Computed values

single oxygen vacancy near the interface between (100)-oriented orthorhombic HfO2 and the amorphous SiO2 beneath it, depth 1.8 Å in o-HfO2 (from interface 1), 3-fold Hf-coordinated site by HISS (remark: one site in one model; a metastable level in HSE06; the defect moves or rebonds away from this site; the same calculation in HSE06 missed its lab check) => (+2/+1) charge transition level above the VBM of orthorhombic HfO2 6.79 eV, (+2/-2) charge transition level above the VBM of orthorhombic HfO2 5.75 eV
Ge(100)-(2×1), with one H on each dimer atom, etch step (*Ge)2(*GeH)Ge• + C2F6(g) → (*Ge)2(*GeH)GeF + CF3(CF2)(g) (the dangling bond taking F from C2F6), 1.28 nm² cell by r2SCAN+rVV10 (remark: this method missed its lab check on barriers; semilocal DFT tends to lower or remove radicals' barriers) => activation barrier relative to the adsorbed reactants 1.32 eV, ETS (relative to separated reactants) 1.07 eV, Ea,rev (from adsorbed products) 0.86 eV, overall activation energy (maximum energy rise from any state to any later state, desorption included) 1.32 eV
the reaction SiH2Cl2* → SiH2Cl* + Cl* on Co/Si-terminated CoSi(100) precovered with 3.4 CH2CHCH2 per nm², 1.17 nm² cell by harmonic transition-state theory on RPBE//rev-vdW-DF2 (remark: the layer rearranges into a higher form than its reference, and a lower one may exist; an adsorbed state may be short-lived; it may split as it lands; the saddle has no imaginary mode on a rigid slab; the reactant is unbound in this method, so this means little) => base-10 logarithm of the forward reaction rate constant in s⁻¹ at 200 °C 8.8, base-10 logarithm of the forward reaction rate constant in s⁻¹ at 300 °C 9.5, base-10 logarithm of the forward reaction rate constant in s⁻¹ at 400 °C 9.9
aqueous [Au(C2H3O2)2(H2O)2]⁺, square planar, singlet, ligand bound by 2 carboxyl O; ligand, in any protonation state: acetate by B3LYP-D4/C-PCM with no outer waters => highest vibrational wavenumber in the harmonic approximation 3695 1/cm
amorphous Na2Si2O5 network, reaction Na-O + H2 → Na-H + H-O of one molecule with one Na-O bond, lowest value found among bonds of this type by r2SCAN on r2SCAN+rVV10 geometries (remark: the same calculation in r2SCAN+rVV10 missed its lab check on reaction energies; a learned potential made the glass; the search is unsure in glasses with a metal; the attacked bond doesn't fully break) => energy of the product minus that of the free molecule plus the empty glass 0.64 eV
a-InGaZnO (In:Ga:Zn = 2:1:1), O atom (neighbours Ga at 1.80 Å (which has 4 O), In at 2.05 Å (6 O), In at 2.16 Å (6 O); 2.2 Å from the defect) at an O vacancy (charge +2; the missing O was bonded to 1 In and 2 Ga; nearest metals Ga at 2.3 Å, In at 2.5 Å, Ga at 2.6 Å, In at 3.1 Å and In at 3.6 Å), broadening of 1 eV, energy axis shifted so the ZnO peak matches experiment by r2SCAN with half a core hole (remark: such values missed their lab check; a learned potential made the glass) => oxygen K-edge photoabsorption onset (defined by σ reaching 0.25 Mb) 532.31 eV, absorption-weighted mean photon energy ⟨E⟩ at the O K edge from 528 to 548 eV 538.77 eV, oxygen K-edge absorption peak energy (1st of 4 peaks) 534.8 eV, energy position of oxygen K-edge XANES peak 2 of 4 537.1 eV, energy of the 3rd of 4 absorption maxima at the oxygen K edge 540.7 eV, O K-edge XANES peak energy (peak 4 of 4) 545.3 eV
ZnO, sulfur replacing oxygen (S_O), charge 0, C3v symmetry, local vibrational mode: the 2nd highest of 2, mainly a stretch of Zn-S, in a phonon gap by DFT-r2SCAN (remark: its lab check passed, but had no case like this) => harmonic wavenumber ν̃ 350 1/cm, harmonic wavenumber ω for the ³⁴S-labeled defect (³⁴S replacing its own ³²S) 344 1/cm
Ti30Al45N25 with an amorphous structure, formed by rapid cooling of the melt by DFT-PBEsol (remark: its elements have begun to separate, so it may depend on the cell's size; a learned potential made the glass) => separation of the closest pair of N atoms 2.47 angstrom, minimum N–Ti nearest-neighbour separation 1.87 angstrom, minimum N–Al nearest-neighbour separation 1.82 angstrom, separation of the closest pair of Ti atoms 2.64 angstrom, minimum Ti–Al nearest-neighbour separation 2.53 angstrom, separation of the closest pair of Al atoms 2.48 angstrom
the reaction Ir(acac)(CO)2* → Ir(CO)2* + acac* on Ir(211) precovered with 2.2 Si per nm², 1.82 nm² cell, acac: acetylacetonate by harmonic transition-state theory on rev-vdW-DF2 (remark: this method missed its lab check on clean surfaces' barriers; the saddle has no imaginary mode on a rigid slab; may be too fast, as any rise to the separated fragments isn't counted) => base-10 logarithm of the forward reaction rate constant in s⁻¹ at 200 °C 6.7, base-10 logarithm of the forward reaction rate constant in s⁻¹ at 300 °C 8.1, base-10 logarithm of the forward reaction rate constant in s⁻¹ at 400 °C 9.1, log10 of the reaction probability per incident gas molecule at 300 °C 0.0
zinc-blende ZnS(110), with one H2S for each top Zn, a third of them split into SH and H, Si atom (in C5H16NSi, which has no bond to the surface; bonded to 3 C and N) of reacted SiMe3(NMe2) (turned into C5H16NSi (with H from the slab, with no bond to the surface)), coverage 0.82 per nm² by r2SCAN on r2SCAN+rVV10 geometries (remark: the surface is metastable, as it has a lower form; other products may be lower) => Bader charge on Si in the ground state 2.83 e, QTAIM charge of Si in the presence of the core hole, including the hole's charge 2.00 e, ΔN_Bader of the adsorbate (core-hole state minus ground state, overestimates charge transfer) 0.11
α-cristobalite SiO2(101) slab with single (Q3) silanols at a coverage of 4.9 nm⁻², C atom (bonded to 3 H and In; one of 2 alike) of intact adsorbed InMe2Cl, θ = 0.61 nm⁻² by r2SCAN ΔSCF on r2SCAN+rVV10 geometries (remark: not checked against measurements) => core-level C 1s binding-energy shift (relative to C bonded to 3 H and In in gaseous InMe2Cl) -0.72 eV, initial-state part of the C 1s shift (relative to C bonded to 3 H and In in gaseous InMe2Cl) -0.17 eV, final-state (screening) part of the C 1s shift (relative to C bonded to 3 H and In in gaseous InMe2Cl) -0.55 eV
a-InGaO (In:Ga = 3:1), O atom (bonded to 1 In and 2 Ga; 3.04 Å from the defect) at an O vacancy (charge +2; the missing O was bonded to 3 In and 1 Ga; nearest metals Ga at 2.0 Å, In at 2.3 Å, In at 2.7 Å, In at 2.8 Å and In at 3.1 Å) by DFT-r2SCAN (remark: not checked against measurements; a learned potential made the glass; without the cell's charged background, about 0.2 eV higher per unit of positive charge; with the core hole its sign may differ) => initial-state O 1s binding energy relative to the average for oxygen in the defect-free film 0.42 eV, O 1s BE shift (initial state only, same atom, defective minus pristine) 0.20 eV
Al-doped wurtzite CdS (P6₃mc) with Al on 1.39% of the Cd sites (2.8×10²⁰ cm⁻³), neutral dopant repeated periodically, cell clamped at the dopant-free r2SCAN+rVV10 lattice, SO coupling ignored by LAK on r2SCAN geometries (remark: the same calculation in HSE06 missed its lab check) => calculated bandgap shift upon doping, measured between the host-like band edges -0.004 eV
a-InGaO (In:Ga = 2:1), O atom (neighbours Ga at 1.84 Å (which has 4 O), In at 2.06 Å (5 O), In at 2.10 Å (6 O)), quench 8, defect-free, rearranged to lower energy, 1 eV broadening, energies calibrated to expt. ZnO peak by LAK with a full core hole on r2SCAN geometries (remark: not checked against measurements; a learned potential made the glass) => O K-edge XANES peak height (absolute cross section, peak 1 of 2) 0.71 Mb, cross section at the 2nd of 2 maxima in the O K-edge NEXAFS 1.11 Mb
corundum (Al2O3), copper at an interstitial site paired with nitrogen replacing oxygen (Cu_i–N_O), charge +2, spin 1, about C1 symmetry, nucleus: O with 4 Al at 1.86 to 1.99 Å, 4.59 Å from the atom with the most spin by DFT-HSE06 => spin-up minus spin-down p occupation in the atom's PAW sphere 0.019 electrons
Si(100)-2×1 slab with the dangling bond of every dimer atom saturated by one H, reaction Si-H* + Si(OEt)4 → Si-OEt* + SiH(OEt)3 (ligand's swap with surface hydrogen), periodic cell with a 1.18 nm² cross section by HSE06-D3(BJ)//r2SCAN+rVV10 with a ωB97M-V cluster correction (remark: not checked against measurements; a lower path may exist) => energy barrier relative to the adsorbed reactants 1.39 eV, energy of the transition state with respect to the infinitely separated reactants 0.72 eV, activation barrier for the reverse reaction, starting from the adsorbed products 0.87 eV, overall activation energy (maximum energy increase from any state to any later state, including desorption) 1.39 eV
rutile SnO2 (#136), aluminum replacing tin (Al_Sn), charge q = 0, spin moment 1 μB, n_def = 1×10²⁰ cm⁻³, orientationally averaged by HSE06 (partly with r2SCAN force constants) + T-matrix and Boltzmann transport (remark: the same calculation in r2SCAN missed its lab check; leaves out scattering by the defect's spin or reorientation) => relative lowering of the 300 K lattice thermal conductivity 31 %, additional thermal resistivity at 300 K 9.2 m K/kW
InP, sodium replacing indium (Na_In), net spin moment: 1 μB for charge -1, 0 μB for charge -2 by HISS (remark: such values missed their lab check) => effective phonon energy ħΩ in charge state -1, along the -1/-2 configuration coordinate 14 meV, energy released on relaxing charge state -2 from the equilibrium geometry of charge state -1 to its own 0.39 eV, electron–phonon coupling strength (Huang–Rhys factor) in charge state -2, from the geometry of charge state -1 25, effective phonon energy ħΩ in charge state -2, along the -1/-2 configuration coordinate 14 meV, FWHM at 0 K of the luminescence from electron capture by a centre of charge -1 0.18 eV
non-crystalline Al2O3 layer over a non-crystalline InGaZn4O7 underlayer, O atom (bonded to 1 H at 0.96 Å, 1 Zn at 1.92 Å and 1 In at 2.19 Å; bonded to the added H; 5.9 Å into the amorphous InGaZn4O7 from the interface) at Sn on Zn's site with added H (charge +1; 6.2 Å into the amorphous InGaZn4O7 from the interface) in a stack by PBEsol ΔSCF on HSE06 geometries (remark: atoms' shifts narrowly missed their lab check; one small model of the interface; includes a wider rearrangement of the stack) => defect-induced shift in the O 1s binding energy of the same atom 1.85 eV, O 1s initial-state shift referenced to the same atom without the defect 0.94 eV, final-state term of ΔEB(O 1s) relative to the same atom in the defect-free model 0.91 eV
the reaction CHNH2* → CNH2* + H* on Al/Cu-terminated θ-CuAl2(101) by RPBE//rev-vdW-DF2 => Ea from the adsorbed reactant 1.10 eV
NiCl2* → NiCl* + Cl* step on Ni-terminated δ-Ni2Si(100), indexed with b < a < c, at an O precoverage of 9.6 nm⁻², simulation cell of 1.05 nm² in the surface plane by harmonic transition-state theory on optB88-vdW//rev-vdW-DF2 (remark: the same calculation in rev-vdW-DF2 missed its lab check on clean surfaces' barriers; the layer has a lower arrangement that the search missed; the barrier may be too high, as the path starts above the reactants' lowest state; the surface itself rearranges; the layer rearranges into a higher form than its reference, and a lower one may exist; may include a further rebuilding of the surface; the saddle is mainly another motion than the bond's breaking) => log₁₀ of the reaction probability per gas-surface collision at 300 °C, without blocking by the layer 0.0
gaseous Mg(NH2)(NHtBu)⁺, doublet, cation of: amido(tert-butylamido)magnesium by ωB97X-D3(BJ) => Hirshfeld charge on Mg 0.76 e, sum of Hirshfeld atomic charges in the amido ligand -0.29 e, Hirshfeld group charge of t-BuNH 0.53 e, net Hirshfeld spin population at the Mg site 0.03, net spin population on the amido moiety in the Hirshfeld scheme 0.01, Hirshfeld spin population on the tert-butylamido ligand 0.96
(0001) face of beta-Si3N4 bearing 6.0 OH and 6.0 NH species per square nanometre, O atom (bonded to N and Si of the surface; accepting an H bond from O) of adsorbed atomic O, θ = 0.67 nm⁻² by r2SCAN on r2SCAN+rVV10 geometries (remark: the surface is metastable, as it has a lower form; a bond of the surface opens; less sure, as electrons probably drifted into a level that the hole pulls down) => QTAIM charge of O in the presence of the core hole, including the hole's charge -0.59 e, ΔN_Bader of the adsorbate (core-hole state minus ground state, overestimates charge transfer) 0.58
pseudomorphic Al0.25Ga0.75N/GaN(0001), Ga atom (bonded to 3 N at 1.86 to 1.87 Å; 2.4 Å from the defect's centre; 6.0 Å into the GaN from the interface at the Ga face (0001) of GaN) at an N vacancy (charge +3; 6.2 Å into the GaN from the interface at the N face (000-1) of GaN) in a stack by PBEsol ΔSCF on HSE06 geometries (remark: atoms' shifts narrowly missed their lab check; one small model of the interface; the alloy is an ordered stand-in; a final state kept from drawing electrons into an empty level) => defect-induced shift in the Ga 2p binding energy of the same atom 1.70 eV, Ga 2p initial-state shift referenced to the same atom without the defect 1.95 eV, final-state term of ΔEB(Ga 2p) relative to the same atom in the defect-free model -0.25 eV